compound; symmetry; functional; cell volume per atom [Å3/atom]
ScHfRuIr; F-43m; r2SCAN meta-GGA; 16.7
ordered CaGa0.5Al3.5; P4mm; r2SCAN meta-GGA; 20.6
NH4PdCl3; P-4m2; r2SCAN meta-GGA; 13.5
PtAl8; I4/mmm; r2SCAN meta-GGA; 15.5
Ba2PtAuN; P4/mmm; r2SCAN+rVV10; 24.9
CsInSe2; C2/c; r2SCAN+rVV10; 35.2
Tl2USnSe4; P2/m; r2SCAN+rVV10; 29.6
CrGeO4; Cmmm; r2SCAN+U; 9.5
TlZnBr3; P1; r2SCAN+rVV10; 30.9
EuBe2(BO3)2; Fddd; r2SCAN meta-GGA; 10.2
Fr4PuO5; I4; r2SCAN+rVV10; 24.9
Cs3LiPu2Cl9; P-3m1; r2SCAN+U; 32.0